Computed values

- InGa3Al4P8 (indium gallium aluminum phosphide) (No. 160), neutral P vacancy (V_P) (site 8 of 8), relative to the pure elements, supercell of 48 atoms: SevenNet-0+D3(BJ) (machine-learned potential) E_form 1.21 eV
- intermetallic Y3Ni2Zn (No. 123), neutral H in an interstitial position (H_i), relative to the pure elements, supercell of 24 atoms: hybrid DFT (HSE06) (remark: doubtful: it includes the strain energy of another functional's geometry) E_form -0.53 eV
- Ca6Au5Cu (Cmmm), neutral Cu interstitial, 36-atom cell, from the pure elements: WC (remark: doubtful: it includes the strain energy of another functional's geometry) E_form 1.04 eV
- Y2H2BrI3 (P3m1), neutral H vacancy (site 1 of 2), 32-atom cell, from the pure elements: rev-vdW-DF2 E_form 1.11 eV
- intermetallic BaMg8Al4 (No. 139), neutral Al antisite on the Mg site (Al_Mg) (10-fold site), relative to the pure elements, supercell of 52 atoms: PET-MAD-S 1.6 (machine-learned potential) E_form -0.02 eV
- Y3Pt4Ge4 (yttrium platinum germanide) (No. 12), neutral Pt vacancy (V_Pt), relative to the pure elements, supercell of 33 atoms: DFT-PBEsol E_form 1.89 eV
- MgTi2Pd4Zn (R-3m), neutral Pd vacancy (8-fold site), 32-atom cell, from the pure elements: PET-OMat-S (machine-learned potential) E_form 1.72 eV
- EuMo6Se8 (europium molybdenum selenide) (No. 148), neutral Se antisite on the Mo site (Se_Mo), relative to the pure elements, supercell of 30 atoms: PET-OMat-S (machine-learned potential) E_form 2.29 eV
- LaIrAl6 (P4/mmm), neutral Al interstitial, 32-atom cell, from the pure elements: DFT-PBEsol E_form 0.49 eV
- MnNiSTe (No. 160), neutral Te vacancy (V_Te), relative to the pure elements, supercell of 28 atoms: optPBE-vdW (remark: doubtful: it includes the strain energy of another functional's geometry) E_form 2.24 eV
- As3Nb7P5Ta (No. 5), neutral P vacancy (V_P) (site 1 of 3), relative to the pure elements, supercell of 32 atoms: r2SCAN-L (remark: doubtful: it includes the strain energy of another functional's geometry) E_form 4.39 eV
- CaRh4P3 (calcium rhodium phosphide) (No. 123), neutral Rh vacancy (V_Rh), relative to the pure elements, supercell of 32 atoms: PET-OMat-S (machine-learned potential) E_form 1.56 eV
- CNNbTa (No. 186), neutral N vacancy (V_N), relative to the pure elements, supercell of 32 atoms: optB88-vdW (remark: doubtful: it includes the strain energy of another functional's geometry) E_form 3.24 eV
- intermetallic V5Cr (No. 65), neutral vanadium vacancy (Vac_V) (site 1 of 3), supercell of 24 atoms, under chromium-rich conditions: PET-OMat-S (machine-learned potential) E_form 3.13 eV
- Hf4SSe9Zr (No. 156), neutral Zr antisite on the Hf site (Zr_Hf) (site 2 of 4), relative to the pure elements, supercell of 45 atoms: DFT-PBEsol (remark: doubtful: it includes the strain energy of another functional's geometry) E_form 0.04 eV
- KAgCO3 (Pcca), neutral O interstitial, 24-atom cell, from the pure elements: DFT-PBEsol E_form 1.69 eV
- intermetallic ScCuIn (No. 157), neutral Cu vacancy (V_Cu) (next to 6 In and 3 Sc), relative to the pure elements, supercell of 27 atoms: OFR2 (remark: doubtful: it includes the strain energy of another functional's geometry) E_form 0.44 eV
- intermetallic TaWCr4 (No. 216), neutral Ta vacancy (V_Ta), relative to the pure elements, supercell of 24 atoms: DFT (LDA) (remark: doubtful: it includes the strain energy of another functional's geometry) E_form 4.33 eV
- Ge3Si5Sn2 (No. 44), neutral Sn vacancy (V_Sn) (next to 2 Ge and 2 Si), relative to the pure elements, supercell of 30 atoms: rMS-RPBEl (remark: doubtful: it includes the strain energy of another functional's geometry) E_form 2.32 eV
- Ge4Si3Sn (No. 42), neutral Sn vacancy (V_Sn), relative to the pure elements, supercell of 32 atoms: MS1 (remark: doubtful: it includes the strain energy of another functional's geometry) E_form 3.05 eV
- intermetallic Mn2FeGa (No. 123), neutral Mn antisite on the Ga site (Mn_Ga), relative to the pure elements, supercell of 32 atoms: mBEEF (remark: doubtful: it includes the strain energy of another functional's geometry) E_form 0.32 eV
- CaZn2P2 (P-3m1), neutral Zn vacancy, 30-atom cell, from the pure elements: SevenNet-l3i5 (machine-learned potential) E_form 1.42 eV
- AlB3N4 (No. 215), neutral interstitial N (N_i), relative to the pure elements, supercell of 32 atoms: N12 E_form 5.58 eV
- TiCo2B4 (Immm), neutral B vacancy (3-fold site), 35-atom cell, from the pure elements: DFT (r2SCAN) E_form 2.50 eV
- LiBaSb (lithium barium antimonide) (No. 194), neutral Ba vacancy (V_Ba), relative to the pure elements, supercell of 24 atoms: DFT-PBEsol (remark: doubtful) E_form 3.84 eV
- intermetallic Zr4Au3In (No. 123), neutral interstitial Au (Au_i), relative to the pure elements, supercell of 32 atoms: DFT-PBEsol E_form 2.08 eV
- GeTe2Y3 (No. 71), neutral Te vacancy (V_Te), relative to the pure elements, supercell of 30 atoms: r2SCAN+SOC (remark: doubtful: it includes the strain energy of another functional's geometry) E_form 4.10 eV
- Ti3AlO (titanium aluminum oxide) (No. 63), neutral Al vacancy (V_Al), relative to the pure elements, supercell of 30 atoms: AM05 (remark: doubtful: it includes the strain energy of another functional's geometry) E_form 3.10 eV
- Ca2MnNi4As3 (P-4m2), neutral H interstitial, 30-atom cell, from the pure elements: PET-OMat-S (machine-learned potential) (remark: not the ground state) E_form -0.35 eV
- Rb3KAg2P2 (rubidium potassium silver phosphide) (No. 6), neutral K vacancy (V_K), relative to the pure elements, supercell of 32 atoms: hybrid DFT (HSE06) (remark: doubtful: it includes the strain energy of another functional's geometry) E_form 1.42 eV
- Ti3TaWC5 (titanium tantalum tungsten carbide) (No. 160), neutral Ta vacancy (V_Ta), relative to the pure elements, supercell of 40 atoms: hybrid DFT (HSE06) (remark: doubtful: it includes the strain energy of another functional's geometry) E_form 6.97 eV
- V5Au (Cmmm), neutral V-on-Au antisite, 24-atom cell, Au-rich: r2SCAN+D3(BJ)-ATM E_form -0.03 eV